{"formula": "tetragonal Sr₄YTe₅", "sg": "I4/m", "case": "neutral yttrium on the tellurium site (YTe) (next to 4 Sr and 2 Y), periodic cell with 30 atoms", "xc": "r2SCAN", "DOS near EF (about ±0.4 eV) [states/eV per atom]": 0.543}
{"formula": "tetragonal CaY₂SnN", "sg": "P4/mmm", "xc": "TM", "DOS near EF (about ±0.4 eV) [states/eV per atom]": 0.415}
{"formula": "super-Cmcm indium antimonide", "case": "indium-site niobium (NbIn) (site 1 of 2), 1 out of 12", "xc": "WC", "remark": "doubtful: a missing or small moment may come from starting with too little spin, or none", "DOS near EF (about ±0.4 eV) [states/eV per atom]": 0.459}
{"formula": "Mg2NbIn", "sg": "P4/mmm", "xc": "LDA", "DOS near EF (about ±0.4 eV) [states/eV per atom]": 0.436}
{"formula": "SrCaPt8B2", "sg": "P-31m", "case": "neutral Pt vacancy (6-fold site), 36-atom cell", "xc": "HSEsol", "DOS near EF (about ±0.4 eV) [states/eV per atom]": 0.372}
{"formula": "hexagonal ditungsten nitride", "sg": "P6₃/mmc", "case": "neutral xenon at an interstitial site (Xeᵢ), periodic cell with 24 atoms", "xc": "r2SCAN+SOC", "DOS near EF (about ±0.4 eV) [states/eV per atom]": 0.361}
{"formula": "tetragonal Ru₄Pt₃", "sg": "I4/mmm", "xc": "BEEF-vdW", "DOS near EF (about ±0.4 eV) [states/eV per atom]": 0.945}
{"formula": "Ta2PdS6", "sg": "C2/m", "case": "Ge substituting for S (site 3 of 3), 1 in 18", "xc": "r2SCAN+rVV10", "DOS near EF (about ±0.4 eV) [states/eV per atom]": 0.220}
{"formula": "D019 MoRh₃", "xc": "HSE06", "DOS near EF (about ±0.4 eV) [states/eV per atom]": 0.612}
{"formula": "hexagonal Hf₃Zr₂Ge₃", "sg": "P6₃/mcm", "case": "germanium-site gallium (GaGe), 1 out of 12", "xc": "PBEsol", "DOS near EF (about ±0.4 eV) [states/eV per atom]": 0.500}
{"formula": "trigonal Ta₃W₃C₂N₄", "sg": "P3m1", "case": "neutral tantalum vacancy (VTa) (site 1 of 3), periodic cell with 48 atoms", "xc": "HSEsol", "DOS near EF (about ±0.4 eV) [states/eV per atom]": 0.163}
{"formula": "monoclinic HfZr₇S₄", "sg": "Cm", "xc": "r2SCAN", "remark": "doubtful: the average over energy may be far from the value at the Fermi level itself, and can even change the other way", "DOS near EF (about ±0.4 eV) [states/eV per atom]": 0.468}